Simulation summary

r2SCAN+U run on CoK2O4Sn [I-4, tetragonal] finished: magnitude of the Co spin magnetic moment with spin-orbit coupling = 2.50 μ_B, total spin magnetic moment with spin-orbit coupling = 3.00 μB per formula unit
r2SCAN+rVV10 run on CsFeScTe3 [P2_1/m, monoclinic] finished: magnitude of the Fe spin magnetic moment with spin-orbit coupling = 3.33 μ_B
r²SCAN run on HfNbTi6 [Amm2, orthorhombic] finished: magnitude of the Nb spin magnetic moment with spin-orbit coupling = 0.18 μ_B
r²SCAN run on Li2NaSe4U [I4/mmm, tetragonal] finished: magnitude of the U spin magnetic moment with spin-orbit coupling = 1.21 μ_B
r2SCAN+U run on CaMgNp2O8 [Cmmm, orthorhombic] finished: magnitude of the Np spin magnetic moment with spin-orbit coupling = 0.87 μ_B
r2SCAN+U run on NpO12Rb4U3 [I4/mmm, tetragonal] finished: magnitude of the U spin magnetic moment with spin-orbit coupling = 0.85 μ_B, magnitude of the Np spin magnetic moment with spin-orbit coupling = 1.68 μ_B
r²SCAN run on Am2O8P2Sr [R-3m, rhombohedral] finished: magnitude of the Am spin magnetic moment with spin-orbit coupling = 6.08 μ_B, total spin magnetic moment with spin-orbit coupling = 13.73 μB per formula unit
r2SCAN+rVV10 run on neptunium bismuthide [Fm-3m, cubic] finished: magnitude of the Np spin magnetic moment with spin-orbit coupling = 3.70 μ_B, total spin magnetic moment with spin-orbit coupling = 3.87 μB per formula unit
r²SCAN run on Ge2O8PaPu [I-4m2, tetragonal] finished: magnitude of the Pa spin magnetic moment with spin-orbit coupling = 0.15 μ_B, magnitude of the Pu spin magnetic moment with spin-orbit coupling = 4.10 μ_B, total spin magnetic moment with spin-orbit coupling = 4.81 μB per formula unit
r²SCAN run on Fe4GaHf [F-43m, cubic] finished: magnitude of the Hf spin magnetic moment with spin-orbit coupling = 0.53 μ_B, magnitude of the Fe spin magnetic moment with spin-orbit coupling = 2.35 μ_B, total spin magnetic moment with spin-orbit coupling = 7.94 μB per formula unit
r2SCAN+rVV10 run on Tl3Ac2UTe6 [C2/m] finished: magnitude of the U spin magnetic moment with spin-orbit coupling = 2.65 μ_B
r²SCAN run on TlBa2Cu2CmO7 [Pmm2] finished: magnitude of the Cu spin magnetic moment with spin-orbit coupling = 0.47 μ_B, magnitude of the Cm spin magnetic moment with spin-orbit coupling = 6.27 μ_B
r²SCAN run on PbEuTeO6 [P312] finished: magnitude of the Eu spin magnetic moment with spin-orbit coupling = 6.42 μ_B
r²SCAN run on BiGd3O14Pb4 [R-3m, rhombohedral] finished: magnitude of the Gd spin magnetic moment with spin-orbit coupling = 6.85 μ_B, total spin magnetic moment with spin-orbit coupling = 6.97 μB per formula unit
r2SCAN+U run on Fr3PuF7 [Cm] finished: magnitude of the Pu spin magnetic moment with spin-orbit coupling = 3.37 μ_B, total spin magnetic moment with spin-orbit coupling = 3.85 μB per formula unit
r²SCAN run on AmO6PtSr2 [P2_1/c, monoclinic] finished: magnitude of the Am spin magnetic moment with spin-orbit coupling = 4.34 μ_B, total spin magnetic moment with spin-orbit coupling = 4.85 μB per formula unit
r2SCAN+U run on KNpF6 [R-3m] finished: magnitude of the Np spin magnetic moment with spin-orbit coupling = 1.67 μ_B, total spin magnetic moment with spin-orbit coupling = 1.90 μB per formula unit
r²SCAN run on CoIn2Pt9 [P4/mmm, tetragonal] finished: magnitude of the Co spin magnetic moment with spin-orbit coupling = 2.37 μ_B, total spin magnetic moment with spin-orbit coupling = 3.34 μB per formula unit
r2SCAN+rVV10 run on Cs3Te6U2Y [C2/m, monoclinic] finished: magnitude of the U spin magnetic moment with spin-orbit coupling = 2.65 μ_B, total spin magnetic moment with spin-orbit coupling = 5.78 μB per formula unit
r2SCAN+rVV10 run on FrEuSb [P4/nmm] finished: magnitude of the Eu spin magnetic moment with spin-orbit coupling = 6.89 μ_B, total spin magnetic moment with spin-orbit coupling = 6.98 μB per formula unit
r2SCAN+U run on rhombohedral double perovskite CrO6OsSr2 finished: magnitude of the Cr spin magnetic moment with spin-orbit coupling = 2.28 μ_B, magnitude of the Os spin magnetic moment with spin-orbit coupling = 1.23 μ_B, total spin magnetic moment with spin-orbit coupling = 0.10 μB per formula unit
r2SCAN+rVV10 run on AgCl6ScTl [C2, monoclinic] finished: magnitude of the Ag spin magnetic moment with spin-orbit coupling = 0.36 μ_B
r2SCAN+rVV10 run on K2NpS4Sr [P2/m, monoclinic] finished: magnitude of the Np spin magnetic moment with spin-orbit coupling = 2.79 μ_B, total spin magnetic moment with spin-orbit coupling = 2.87 μB per formula unit
r²SCAN run on Ca2O6SbSr [R-3, rhombohedral] finished: magnitude of the O spin magnetic moment with spin-orbit coupling = 0.16 μ_B, total spin magnetic moment with spin-orbit coupling = 1.00 μB per formula unit
r2SCAN+rVV10 run on NpS4SrTl2 [P2/m, monoclinic] finished: magnitude of the Np spin magnetic moment with spin-orbit coupling = 2.79 μ_B
r2SCAN+rVV10 run on CrFr2Se2 [Ibam, orthorhombic] finished: magnitude of the Cr spin magnetic moment with spin-orbit coupling = 3.37 μ_B
r²SCAN run on Sr3ReO6 [P21/c] finished: magnitude of the Re spin magnetic moment with spin-orbit coupling = 0.41 μ_B, total spin magnetic moment with spin-orbit coupling = 0.93 μB per formula unit
r2SCAN+rVV10 run on Na4LiPa3Te8 [R-3m] finished: magnitude of the Pa spin magnetic moment with spin-orbit coupling = 1.10 μ_B, total spin magnetic moment with spin-orbit coupling = 3.76 μB per formula unit
r2SCAN+rVV10 run on BaGa2PaBr8 [P2/m] finished: magnitude of the Pa spin magnetic moment with spin-orbit coupling = 0.89 μ_B, total spin magnetic moment with spin-orbit coupling = 0.93 μB per formula unit
r²SCAN run on CrIrPt [I4mm] finished: magnitude of the Cr spin magnetic moment with spin-orbit coupling = 2.43 μ_B
r²SCAN run on As4Fe4Hf3 [Pm, monoclinic] finished: magnitude of the Fe spin magnetic moment with spin-orbit coupling = 2.54 μ_B
r2SCAN+rVV10 run on Cu2ZnMnTe4 [I-42m] finished: magnitude of the Cu spin magnetic moment with spin-orbit coupling = 0.16 μ_B, magnitude of the Mn spin magnetic moment with spin-orbit coupling = 4.07 μ_B, total spin magnetic moment with spin-orbit coupling = 3.39 μB per formula unit